Crystal	Space group	System	Functional	Remark	Result
BiNa2SbTe4	P2/m, monoclinic	Si-on-Sb substitution, 1-in-4 replacement	rMS-RPBEl	-	total magnetic moment per cell 0.998 μ_B; maximum local spin moment 0.159 μ_B
Rb8SeSTe2	P2/m	-	MACE-MPA-0+D3(BJ) (machine-learned potential)	-	K_0 15 GPa
La5Ga4Al	P4/mmm	neutral Ga vacancy (site 1 of 2), 40-atom cell	r2SCAN+D4+SOC	-	density of states within about 0.4 eV of the Fermi energy 0.637 states/eV per atom
wolframite-type TaGaO4	-	Pt-on-Ga substitution, 1-in-4 replacement	hybrid DFT (HSE06)	-	ΔE_sub 5.0 eV
scandium iron phosphide ScFe4P2	P4_2/mnm, tetragonal	-	HISS	-	total magnetic moment per atom 1.5 Bohr magnetons per atom
sodium vanadium fluoride NaVF4	P2_1/c, monoclinic	(001) facet, film thickness 3.7 Å	PBEsol+DMFT	-	calculated band gap E_g 2.3 eV
iron cobalt germanide Fe2Co2Ge	-	(0001) thin film, thickness: approx. 12 Å, indexing: ordered cell, substitution: Mn for outermost Fe	DFT-LDA	-	total magnetic moment per atom 1.5 Bohr magnetons per atom
Ti-Ta-Ru-Al compound TiTa2Ru5Al2	P4/mmm, tetragonal	(101) facet, film thickness 12.1 Å	DFT (r2SCAN)	-	density of states within about 0.2 eV of the Fermi energy 0.481 states/eV per atom
Hg2Ag4SiGeS8	Pm, monoclinic	-	MACE-MPA-0 (machine-learned potential)	-	transverse elastic wave velocity in the polycrystal 1.655 km/s; θ_D^el 193.8 K
cadmium manganese bromide CdMnBr4	R-3m, rhombohedral	Fe-on-Mn substitution, 1-in-4 replacement	hybrid DFT (HSE06)	doubtful	calculated largest spacing between adjacent energy levels near the Fermi level 2.168 eV
Ta-Mo compound TaMo7	R-3m, rhombohedral	(10-10) facet, film thickness 6.4 Å	DFT (r2SCAN)	-	density of states within about 0.2 eV of the Fermi energy 0.891 states/eV per atom
barium scandium gold sulfide BaScAuS3	Cmcm, orthorhombic	(110) facet, film thickness 3.8 Å	hybrid DFT (HSE06)	doubtful: it includes the strain energy of another functional's geometry	surface energy σ 0.5 J/m²
La-Pd-In compound LaPd4In2	-	(101) thin film, thickness: approx. 9 Å, indexing: ordered cell, substitution: Cd for outermost In	hybrid DFT (HSE06)	-	calculated band gap E_g 0.0 eV
hafnium titanium carbide HfTiC2	Pmmn, orthorhombic	(100) facet, film thickness 9.5 Å	r2SCAN+rVV10	doubtful: it includes the strain energy of another functional's geometry	surface energy σ 4.1 J/m²
Ca-Cu-Ga compound Ca2Cu2Ga	-	(100) thin film, with a thickness of about 8 Å	DFT (r2SCAN)	-	density of states within about 0.2 eV of the Fermi energy 0.438 states/eV per atom
YGeS	P4/nmm, tetragonal	(101) facet, film thickness 17.2 Å	DFT-LDA	doubtful: it includes the strain energy of another functional's geometry	surface energy σ 1.0 J/m²
Cu2SiSe4	I-42m, tetragonal	-	DFT (r2SCAN)	-	volume 22 Å³/atom
tin germanide SnGe13	Imm2, orthorhombic	neutral Sn on the Ge site (site 6 of 7), 28-atom simulation cell	DFT-LDA	-	density of states within about 0.4 eV of the Fermi energy 0.037 states/eV per atom
Au-Cu compound Au2Cu	I4/mmm, tetragonal	(001) facet, film thickness 21.9 Å	hybrid DFT (HSE06)	doubtful: it includes the strain energy of another functional's geometry	surface energy σ 0.8 J/m²
D011 Al3Ni	-	Zn-on-Ni substitution, 1-in-8 replacement	hybrid DFT (HSE06)	-	ΔE_sub 2.3 eV
Y4Pd3Ge	Pmm2	neutral Y vacancy (next to 1 Ge and 6 Pd), 32-atom cell	DFT (r2SCAN)	-	density of states within about 0.4 eV of the Fermi energy 0.549 states/eV per atom
GaO	Immm	(010) surface, 9.9 Å film	r2SCAN+rVV10	-	conduction band minimum below the vacuum level 2.9 eV
Co-Ag-Cu compound CoAg3Cu4	R3m, rhombohedral	-	DFT (r2SCAN)	-	enthalpy of formation 0.2 eV/atom
Fe-Pt-Pd compound Fe5Pt5Pd2	-	(100) thin film, thickness: approx. 12 Å, indexing: ordered cell, substitution: Co for outermost Fe	hybrid DFT (HSE06)	-	total magnetic moment per atom 1.5 Bohr magnetons per atom